Computed values

Q: What does HSE06 with PBEsol spin-orbit shift give for WS<sub>2</sub>:Nb (N_Nb = 10^19.6 cm⁻³, T<sub>growth</sub> = 1050 °C, anion share = 0.6)?
A: The acceptor ionization energy E<sub>A</sub> is 0.177 eV.

Task: estimate the VASP (PBEsol with hybrid band edges) result for Cu2O, doped with 10^18.5 cm⁻³ Zn, grown at 900 °C with anion share 1.
Answer: acceptor ionization energy E<sub>A</sub> 0.145 eV and base-10 logarithm of the compensating charge per cubic centimeter 19.35

Task: estimate the VASP (PBEsol with hybrid band edges) result for ZnO doped to 10^19.3 cm⁻³ with lithium, grown at 1300 °C in 10^0 bar of hydrogen with the anion chemical potential a fraction 0.9 of the way from the anion-poor to the anion-rich limit, and subsequently annealed at 750 °C (remark: hydrogen from H2 or its compound with the anion, whichever gives it the lower chemical potential).
Answer: acceptor ionization energy E<sub>A</sub> 0.400 eV

Q: What does VASP (PBEsol with hybrid band edges) give for cubic GaN doped with magnesium to a concentration of 10^17.85 cm⁻³ and annealed at 800 °C after growth at 1400 °C, anion share 1 and a hydrogen pressure of 10^0 bar (remark: hydrogen from H2 or its compound with the anion, whichever gives it the lower chemical potential)?
A: The acceptor ionization energy E<sub>A</sub> is 0.127 eV.

Q: What does our DFT code (r2SCAN) give for CuGaSe<sub>2</sub> doped to 10^18.5 cm⁻³ with lithium, grown at 350 °C in 10^−2 bar of hydrogen with anion and copper shares of 1 and 1 respectively, and subsequently annealed at 350 °C?
A: The acceptor ionization energy E<sub>A</sub> is 0.0408 eV, the base-10 logarithm of the compensating charge per cubic centimeter is 16.64 and the dopant supersaturation is -0.379 eV.

Task: estimate the DFT code (r2SCAN) result for Mg-doped CuGaO<sub>2</sub> (10^20.6 cm⁻³) grown at 880 °C with an anion share of 0.7 and a Cu share of 1.
Answer: acceptor ionization energy E<sub>A</sub> 0.452 eV

Q: What does VASP (PBEsol with hybrid band edges) give for cubic AlN doped with magnesium to a concentration of 10^16.7 cm⁻³ and annealed at 800 °C after growth at 1400 °C, anion share 0.9 and a hydrogen pressure of 10^−2 bar (remark: hydrogen from H2 or its compound with the anion, whichever gives it the lower chemical potential)?
A: The acceptor ionization energy E<sub>A</sub> is 0.444 eV.

Task: estimate the HSE (33% exact exchange) defect calculations result for InP:Mg (N_Mg = 10^15.4 cm⁻³, T<sub>growth</sub> = 600 °C, anion share = 0.7).
Answer: acceptor ionization energy E<sub>A</sub> 0.0331 eV

Task: estimate the VASP (PBEsol with hybrid band edges) result for Mg-doped CuScO<sub>2</sub> (10^20.7 cm⁻³) grown at 1100 °C with an anion share of 0.5 and a Cu share of 1.
Answer: acceptor ionization energy E<sub>A</sub> 0.256 eV

Q: What does our DFT code (r2SCAN) give for GeO2, doped with 10^19.3 cm⁻³ Ga, grown at 1300 °C with anion share 1 and 10^0 bar of hydrogen (remark: hydrogen from H2 or its compound with the anion, whichever gives it the lower chemical potential)?
A: The acceptor ionization energy E<sub>A</sub> is 0.112 eV.

Q: What does HSE06 defect energies with PBEsol spin-orbit shift give for InSe:Cd (N_Cd = 10^18 cm⁻³, T<sub>growth</sub> = 650 °C, anion share = 1)?
A: The acceptor ionization energy E<sub>A</sub> is 0.137 eV.